DFT results

When a Ga atom (bonded to 4 O; 3.70 Å from the defect) at an O vacancy holding one H (charge +1; as H on metal; the missing O was bonded to 2 Ga and 1 Zn; nearest metals Ga at 1.7 Å, Zn at 1.8 Å, Ga at 2.8 Å, Zn at 3.4 Å and Ga at 3.7 Å) in amorphous InGaZnO4 of low density (5.24 g/cm³) is calculated with HSE06 on r²SCAN geometries (remark: such values missed their lab check; a learned potential made the glass; the structure isn't a minimum in HSE06; includes a lasting rearrangement of the glass), the quadrupole coupling C_Q of ⁷¹Ga is -17.3 MHz.